Calculated properties

Compound	Space group	Theory	Result
C21H14O2S	P21	r²SCAN+rVV10 shifted to the HSE06 gap	refractive index at 589 nm at 19° to the c axis 1.72; RI at 589 nm (along b) 1.74; refractive index n at 11° from [100] (λ = 589 nm) 1.92
ReMg2Li3O6	C2/m	r²SCAN shifted to the HSE06 gap	n(589 nm) at 29° from the b axis 0.15; refractive index at 589 nm at 11° to the c axis 1.45; refractive index n at 31° from [100] (λ = 589 nm) 2.06
CrNa6Cl8	I4/mmm	r²SCAN+U shifted to the HSE06 gap	n_o(589 nm) 1.60; index of refraction along c at a wavelength of 589 nm 1.59
Sn2CaF11	Ibam	r²SCAN shifted to the HSE06 gap	refractive index along the a axis at 589 nm 1.38; RI at 589 nm (along b) 1.45; index of refraction along c at a wavelength of 589 nm 1.39
V5TlSe8	Cm	r²SCAN shifted to the HSE06 gap	index of refraction along c at a wavelength of 589 nm 2.96; RI at 589 nm (along b) 3.33; refractive index n at 589 nm for polarisation normal to (100) 3.44
TaBiF8	P21/m	r²SCAN+rVV10 shifted to the HSE06 gap	refractive index at 589 nm at 5° to the c axis 1.63; n(589 nm) nearly ⊥ bc 1.65; RI at 589 nm (along b) 1.67
MnZn2Te3	Cc	r²SCAN+rVV10 shifted to the HSE06 gap	refractive index n at 12° from [100] (λ = 589 nm) 2.92; n(589 nm) at 12° from the b axis 2.93; refractive index at 589 nm normal to the ab plane 2.94
Cr2NaRb3O8	P-3m1	r²SCAN shifted to the HSE06 gap	n_o(589 nm) 1.88; index of refraction along c at a wavelength of 589 nm 1.91
CaCsI2Br	P4/mmm	r²SCAN+rVV10 shifted to the HSE06 gap	n_o(589 nm) 1.86; index of refraction along c at a wavelength of 589 nm 1.83
V5S8	C2/m	r²SCAN shifted to the HSE06 gap	n(589 nm) nearly ⊥ bc 3.11; refractive index at 589 nm at 25° to the c axis 4.02; n(589 nm) at 24° from the b axis 3.87
AlGaBaO4	C2	r²SCAN shifted to the HSE06 gap	refractive index at 589 nm at 36° to the c axis 1.71; RI at 589 nm (along b) 1.73; refractive index n at 38° from [100] (λ = 589 nm) 1.74
C28H30N4O4	P-1	r²SCAN+rVV10 shifted to the HSE06 gap	refractive index at 589 nm at 42° to the c axis 1.59; n(589 nm) at 4° from the b axis 1.92; refractive index n at 31° from [100] (λ = 589 nm) 2.07
FrAs4O6Br	P6/mmm	r²SCAN+rVV10 shifted to the HSE06 gap	n_o(589 nm) 2.04; index of refraction along c at a wavelength of 589 nm 1.89
C2H4K2N8O2	P21/c	r²SCAN+rVV10 shifted to the HSE06 gap	refractive index n at 13° from [100] (λ = 589 nm) 1.56; refractive index at 589 nm at 15° to the c axis 1.76; RI at 589 nm (along b) 1.78
NpSc2Na2S6	C2/m	r²SCAN shifted to the HSE06 gap	refractive index at 589 nm normal to the ab plane 2.18; refractive index along the a axis at 589 nm 2.44; RI at 589 nm (along b) 2.44
Nb2CdBa3O9	P-3m1	r²SCAN shifted to the HSE06 gap	n_o(589 nm) 2.16; index of refraction along c at a wavelength of 589 nm 2.14